Calculated properties

compound, symmetry, functional, remark, enthalpy of mixing ΔH_mix from the Immm end members TiMo3 and TaMo3 [meV atom⁻¹]
orthorhombic TaTi2Mo9 intermetallic, "Immm, orthorhombic", LDA, doubtful: it includes the strain energy of another functional's geometry, -2.953